DFT results

[DFT (r2SCAN)] Li2CrNbO4 [P63/mmc]: atomic volume = 9 Å³/atom